A surface N atom (bonded to 2 H and Si, and to Si of the adsorbate; donating an H bond to N; level with the adsorbate-free surface's top heavy atom; one of 2 alike) beside intact adsorbed SiCl4 on β-Si3N4(10-10) with 4.5 NH2 and 4.5 NH per nm² (coverage 0.76 per nm²) was studied in PBEsol ΔSCF on r²SCAN+rVV10 geometries (remark: its lab check passed, but had no case like this), where its BE(N 1s) relative to E_vac of the surface prior to adsorption (single-line experimental calibration) equals 403.32 eV and its N 1s core-level shift with respect to the substrate line equals 1.84 eV.
An N atom (bonded to 1 N at 1.40 Å and 3 Ti at 2.01 to 2.07 Å; 2.6 Å from the defect's centre; in the electrode's outer plane) at interstitial O (0.3 Å into the electrode from the electrode's outer plane) in a stack of TiN(001)/m-HfO2(010)/TiN(001) stack with 7.5 extra O atoms per nm² was studied in LAK ΔSCF on r²SCAN geometries (remark: atoms' shifts narrowly missed their lab check; one small model of the interface; includes a wider rearrangement of the stack; atoms move off their sites), where its N 1s core-electron binding energy (CEBE) from the Fermi level, with one-line calibration to experiment equals 397.49 eV and its N 1s core-level shift relative to the mean binding energy inside the defect-free electrode equals 0.49 eV.
An N atom (bonded to 2 N, and to Hf of the surface) of intact adsorbed benzotriazole on clean (-111) face of HfO2 in the monoclinic phase (adsorbed at an areal density of 0.76/nm²) was studied in PBEsol ΔSCF on r²SCAN+rVV10 geometries (remark: its lab check passed, but had no case like this; at best metastable, as a reacted form is lower; less sure, as electrons probably drifted into a level that the hole pulls down), where its BE(N 1s) relative to E_vac of the surface prior to adsorption (single-line experimental calibration) equals 407.08 eV.
Within PBEsol ΔSCF on r²SCAN+rVV10 geometries, an N atom (bonded to H, N and C) of intact adsorbed benzotriazole on clean Si-Co-Si trilayer-terminated CoSi2(111) (adsorbed at an areal density of 0.91/nm²) (remark: its lab check passed, but had no case like this) is found to have a N 1s core-level binding energy (CLBE, Fermi-level reference, aligned to one measured peak) of 401.25 eV.
An N atom (bonded to N, and to Ta of the surface) of intact adsorbed N2 on bare cubic TaN(100), distorted (coverage 0.65 per nm²) was studied in RPBE ΔSCF on r²SCAN+rVV10 geometries (remark: its lab check passed, but had no case like this; the thin slab distorts; the surface is metastable, as it has a lower form; the slab is probably too thin, so it may be 0.4 eV off), where its N 1s core-level binding energy (CLBE, Fermi-level reference, aligned to one measured peak) equals 397.94 eV and its N 1s core-level shift with respect to the substrate line equals -0.51 eV.
Within HSE06 ΔSCF on r²SCAN+rVV10 geometries, an N atom (in C8H25HfN4; bonded to H, 2 C and Hf) of reacted Hf(NMe2)4 (turned into C8H26HfN4O (with H2O from the slab, on Ge and O)) on Ge(100)-(2×1), with one OH and one H on each dimer, and every OH on the same side of the row (coverage 0.78 per nm²) (remark: its lab check passed, but had no case like this; other products may be lower) is found to have a BE(N 1s) relative to E_vac of the surface prior to adsorption (single-line experimental calibration) of 404.64 eV.
A surface N atom (bonded to 3 Al, and to C of the adsorbate; 0.1 Å above the adsorbate-free surface's top heavy atom) beside intact adsorbed W(CO)6 on bare AlN(10-10) surface (adsorbed at an areal density of 1.08/nm²) was studied in HSE06 ΔSCF on r²SCAN+rVV10 geometries (remark: its lab check passed, but had no case like this; at best metastable, as a reacted form is lower; a bond of the surface opens), where its BE(N 1s) relative to E_vac of the surface prior to adsorption (single-line experimental calibration) equals 402.56 eV and its N 1s core-level shift with respect to the substrate line equals 1.44 eV.
Within r²SCAN ΔSCF on r²SCAN+rVV10 geometries, an N atom (bonded to 3 C, and to Si of the surface) of intact adsorbed NMe3 on bare, unpassivated NiSi(010) (space group No. 62, Pnma setting, b shortest) (adsorbed at an areal density of 0.89/nm²) (remark: its lab check passed, but had no case like this; the thin slab distorts; the surface is metastable, as it has a lower form) is found to have a N 1s core-level binding energy (CLBE, Fermi-level reference, aligned to one measured peak) of 401.12 eV.
A surface N atom (bonded to 5 Ti, and to W of the adsorbate; level with the adsorbate-free surface's top heavy atom) beside reacted WCl6 (split into Cl4W (on N and Ti) and 2 × Cl (on Ti)) on bare TiN(100) (coverage 0.86 per nm²) was studied in PBEsol ΔSCF on r²SCAN+rVV10 geometries (remark: its lab check passed, but had no case like this; other products may be lower), where its N 1s core-level binding energy (CLBE, Fermi-level reference, aligned to one measured peak) equals 398.16 eV and its N 1s core-level shift with respect to the substrate line equals 0.73 eV.
An N atom (bonded to C and Ta; accepting an H bond from O) of intact adsorbed Ta(NtBu)(NEt2)3 on Al2O3 (amorphous, 7.2 surface OH per nm²) (adsorbed at an areal density of 0.45/nm²) was studied in PBEsol ΔSCF on r²SCAN+rVV10 geometries (remark: its lab check passed, but had no case like this; one small patch, and a learned potential made the glass; the surface is metastable, as it has a lower form; at best metastable, as a reacted form is lower), where its BE(N 1s) relative to E_vac of the surface prior to adsorption (single-line experimental calibration) equals 401.27 eV.
Within r²SCAN ΔSCF on r²SCAN+rVV10 geometries, an N atom (in NH2; bonded to 2 H, and to 2 W of the surface) of the adsorbed product of the step NH3 → NH2* + H* (NH3 dissociates at a bond to H) on clean W(110) (adsorbed at an areal density of 0.88/nm²) (remark: its lab check passed, but had no case like this; the product may have lower forms) is found to have a N 1s core-level binding energy (CLBE, Fermi-level reference, aligned to one measured peak) of 398.21 eV.
Within PBEsol ΔSCF on r²SCAN+rVV10 geometries, an N atom (bonded to H and 2 C, and to Ti of the surface) of intact adsorbed HNMe2 on hydroxyl-covered anatase TiO2(001) with a terminal OH density of 4.7 × 10¹⁴ cm⁻² (adsorbed at an areal density of 0.78/nm²) (remark: the real surface's full reconstruction is left out; at best metastable, as a reacted form is lower) is found to have a BE(N 1s) relative to E_vac of the surface prior to adsorption (single-line experimental calibration) of 405.49 eV.
Within r²SCAN ΔSCF on r²SCAN+rVV10 geometries, an N atom (bonded to 2 C and Mo, and to Ru of the surface; one of 2 alike) of intact adsorbed Mo(NtBu)2(NMe2)2 on (0001) face of ruthenium with 25% of its hcp hollows filled by oxygen in a 2×2 superstructure (adsorbed at an areal density of 0.57/nm²) (remark: its lab check passed, but had no case like this) is found to have a N 1s core-level binding energy (CLBE, Fermi-level reference, aligned to one measured peak) of 397.96 eV.
An N atom (bonded to 2 C and Hf; N-C 1.45 Å, N-Hf 2.06 Å) of intact adsorbed HfCp(NMe2)3 on Si(100)-(2×1) with two F atoms per dimer, one at each end (adsorbed at an areal density of 0.85/nm²) was studied in PBEsol ΔSCF on r²SCAN+rVV10 geometries (remark: its lab check passed, but had no case like this; partly dissociated, with a bond stretched by over 18%; at best metastable, as a reacted form is lower), where its BE(N 1s) relative to E_vac of the surface prior to adsorption (single-line experimental calibration) equals 403.64 eV.
An N atom (in H3N2; bonded to 2 H and N, and to In of the surface) of the adsorbed product of the step N2H4 → NHNH2* + H* (N2H4 dissociates at a bond to H) on bare InAs(110) surface (adsorbed at an areal density of 0.64/nm²) was studied in r²SCAN ΔSCF on r²SCAN+rVV10 geometries (remark: its lab check passed, but had no case like this; the product may have lower forms), where its BE(N 1s) relative to E_vac of the surface prior to adsorption (single-line experimental calibration) equals 404.78 eV.
An N atom (bonded to 2 C and Hf; one of 3 alike) of intact adsorbed Hf(NMe2)4 on OH/H-terminated Si0.5Ge0.5(100) (OH on Si and H on Ge of each dimer, alternating sides along the row) (adsorbed at an areal density of 0.82/nm²) was studied in HSE06 ΔSCF on r²SCAN+rVV10 geometries (remark: its lab check passed, but had no case like this; one random arrangement of the alloy; at best metastable, as a reacted form is lower), where its BE(N 1s) relative to E_vac of the surface prior to adsorption (single-line experimental calibration) equals 402.39 eV.